Simulation summary

Al2O3/Al0.25Ga0.75N(0001) interface, O atom (bonded to 3 Al at 1.80 to 1.89 Å; 2.6 Å from the defect's centre; 1.2 Å into the amorphous Al2O3 from the interface at the N face (000-1) of Al0.25Ga0.75N) at an O vacancy (charge +2; 2.9 Å into the amorphous Al2O3 from the interface at the N face (000-1) of Al0.25Ga0.75N) in a stack; HSE06 ΔSCF (remark: atoms' shifts narrowly missed their lab check; one small model of the interface; the glass has partly ordered; includes a wider rearrangement of the stack; atoms move off their sites); O 1s core-level shift (CLS) referenced to the same atom in the defect-free cell: 0.91 eV
low-density a-InGaZnO4 (ρ = 5.24 g/cm³), O atom (neighbours Zn at 1.93 Å (which has 3 O), In at 2.11 Å (5 O), In at 2.14 Å (5 O); 3.42 Å from the defect) at an O vacancy (charge +2; the missing O was bonded to 2 Ga and 1 Zn; nearest metals Ga at 2.2 Å, Zn at 2.3 Å, Ga at 2.6 Å, Zn at 3.0 Å and Ga at 3.3 Å); LAK ΔSCF on r2SCAN geometries (remark: not checked against measurements; a learned potential made the glass; the structure isn't a minimum in HSE06; includes a lasting rearrangement of the glass; without the cell's charged background, about 0.2 eV higher per unit of positive charge); O 1s binding energy relative to the average for oxygen in the defect-free film: -1.02 eV
amorphous indium gallium zinc oxide with an atomic ratio of In:Ga:Zn = 3:1:2, O atom (neighbours Ga at 1.86 Å (which has 4 O), In at 2.09 Å (5 O), In at 2.13 Å (5 O)), melt-quench model no. 5, without defects; LAK ΔSCF on r2SCAN geometries (remark: not checked against measurements; a learned potential made the glass); O 1s binding energy relative to the average for oxygen in the defect-free film: 0.14 eV
α-cristobalite SiO2 (101) with silanol number α_OH = 4.9 nm⁻² (single silanols), O atom (in C9H17N2O3Zr; bonded to H and O; accepting an H bond from O, donating an H bond to O) of the adsorbed product of the step O-Zr(C5H5)(NMe2)2* + O3 → O-Zr(C5H5)(NMe2)(NMeCH2-OOOH)* (earlier: ZrCp(NMe2)3 binds at O-H and loses NMe2 as HNMe2), areal coverage of 0.61 per square nanometer; r2SCAN ΔSCF on r2SCAN+rVV10 geometries (remark: not checked against measurements; the product may have lower forms; less sure, as electrons probably drifted into a level that the hole pulls down); O 1s binding energy shift relative to O bonded to O in gas-phase O3: -2.61 eV; screening contribution to the O 1s binding energy shift vs. O bonded to O in gaseous O3: -1.49 eV
amorphous In-Ga-Zn oxide (In:Ga:Zn = 1:3:2), O atom (of a hydroxyl; neighbours Ga at 2.05 Å (which has 5 O), Zn at 2.09 Å (4 O), Zn at 2.30 Å (5 O); H at 0.971 Å; 0.97 Å from the defect) at interstitial H (charge -1; as a hydroxyl; nearest metals Zn at 2.4 Å, Zn at 2.5 Å, Ga at 2.5 Å, Zn at 2.8 Å and In at 3.1 Å); HSE06 ΔSCF on r2SCAN geometries (remark: a learned potential made the glass; metals trap two of the electrons, and in HSE06 such forms are almost never as stable as charge +1; includes a lasting rearrangement of the glass; without the cell's charged background, about 0.2 eV higher per unit of positive charge); O 1s binding energy relative to the average for oxygen in the defect-free film: 1.02 eV
Ga-Zn-O in the amorphous phase (Ga:Zn at. ratio 5:1), O atom (neighbours Ga at 1.88 Å (which has 4 O), Ga at 1.98 Å (4 O), Ga at 2.05 Å (5 O), Zn at 2.15 Å (4 O); 3.74 Å from the defect) at an O vacancy holding one H (charge -1; as H on metal; the missing O was bonded to 3 Ga; nearest metals Ga at 1.3 Å, Ga at 2.0 Å, Ga at 2.4 Å, Ga at 3.0 Å and Ga at 3.5 Å); LAK ΔSCF on r2SCAN geometries (remark: not checked against measurements; a learned potential made the glass; metals trap two of the electrons, and in HSE06 such forms are almost never as stable as charge +1; without the cell's charged background, about 0.2 eV higher per unit of positive charge); O 1s binding energy relative to the average for oxygen in the defect-free film: 0.25 eV
non-crystalline Al2O3 layer over a non-crystalline InGaZn4O7 underlayer, O atom (bonded to 2 Al at 1.79 to 1.89 Å and 1 Zn at 1.90 Å; 2.9 Å from the defect's centre; 0.1 Å into the amorphous InGaZn4O7 from the interface) at C on O's site with added H (charge +3; 1.8 Å into the amorphous InGaZn4O7 from the interface) in a stack; PBEsol ΔSCF on HSE06 geometries (remark: atoms' shifts narrowly missed their lab check; one small model of the interface; includes a wider rearrangement of the stack; a lower structure may be missing); E_B − ⟨E_B⟩ for O 1s (average taken inside the amorphous InGaZn4O7 without the defect): 0.53 eV; oxygen 1s chemical shift excluding final-state screening, referred to the average photoemission line inside the amorphous InGaZn4O7 film without the defect: -0.32 eV; core-hole relaxation contribution to the O 1s chemical shift vs. the defect-free a-InGaZn4O7 interior average: 0.85 eV
clean Ta(110) surface, O atom (in C8H10O2Ru; bonded to C, and to 3 Ta of the surface; one of 2 alike) of the adsorbed product of the step Ru(dmbd)(CO)3 → Ru(dmbd)(CO)2* + CO* (dmbd = 2,3-dimethylbutadiene), areal coverage of 0.81 per square nanometer; PBEsol ΔSCF on r2SCAN+rVV10 geometries (remark: not checked against measurements; the product may have lower forms); O 1s core-electron binding energy shift (ΔCEBE) relative to O attached to C in an isolated Ru(dmbd)(CO)3 molecule, after adding the adsorbate-free slab's work function: -1.96 eV
A-lanthanum oxide, point defect C_La, charge +1, on the O site with 4 La at 2.37 to 2.45 Å, atom: O with 1 C at 1.31 Å and 3 La at 2.68 to 2.98 Å, 1.3 Å from the defect; r2SCAN ΔSCF (remark: such values missed their lab check); O 1s core-level shift relative to the same site in the perfect crystal: 2.51 eV; O 1s core-level binding energy shift relative to the average over O sites in the perfect crystal: 2.64 eV; initial-state term of ΔE_B(O 1s) (defective minus perfect crystal, same site): 1.55 eV; screening contribution to the O 1s binding-energy shift with respect to the corresponding site in the pristine crystal: 0.96 eV
clean Rh(111) surface, O atom (in MoO2; bonded to Mo) of the adsorbed product of the step MoO2Cl* → MoO2* + Cl* (earlier: MoO2Cl2 dissociates at its bond to Cl), areal coverage of 1.01 per square nanometer; PBEsol ΔSCF on r2SCAN+rVV10 geometries (remark: not checked against measurements; the product may have lower forms); O 1s CLS vs. Mo-bonded O in gas-phase MoO2Cl2 (WF of the adsorbate-free surface added): -4.01 eV
non-crystalline HfO2 layer over a non-crystalline InGaZnO4 underlayer, O atom (bonded to 1 O at 1.48 Å and 3 Hf at 2.18 to 2.66 Å; 5.3 Å from the defect's centre; 4.0 Å into the amorphous HfO2 from the interface) at an O vacancy with added 2 F (charge +2; 0.9 Å into the amorphous HfO2 from the interface) in a stack; PBEsol ΔSCF on HSE06 geometries (remark: atoms' shifts narrowly missed their lab check; one small model of the interface; includes a wider rearrangement of the stack; atoms move off their sites; a final state kept from drawing electrons into an empty level; the band offset between the layers probably has the wrong sign); E_B − ⟨E_B⟩ for O 1s (average taken inside the amorphous InGaZnO4 without the defect): 1.82 eV; oxygen 1s chemical shift excluding final-state screening, referred to the average photoemission line inside the amorphous InGaZnO4 film without the defect: 1.61 eV; core-hole relaxation contribution to the O 1s chemical shift vs. the defect-free a-InGaZnO4 interior average: 0.21 eV
amorphous In-Zn oxide (In:Zn = 1:5), random atom, defect-free; LAK ΔSCF on r2SCAN geometries (remark: not checked against measurements; a learned potential made the glass); shift in O 1s core-electron binding energy (ΔCEBE) from the O average of the film without defects, maximum of 16 sites: 0.66 eV; 1σ spread of the O 1s core-level binding-energy shift over 16 sites: 0.34 eV; mean core-level binding-energy shift ΔE_B of O 1s (3 sites bonded to 2 In and 2 Zn, zero at the O average of the defect-free film): -0.24 eV; mean core-level binding-energy shift ΔE_B of O 1s (7 sites bonded to 1 In and 3 Zn, zero at the O average of the defect-free film): 0.20 eV; O 1s core-level shift (CLS) averaged over the 5 sites with 4 Zn as bonded neighbours and referenced to the mean O binding energy in the defect-free film: 0.00 eV; average Zn 2p chemical shift from the mean zinc binding energy in the defect-free film (4 sites): 0.06 eV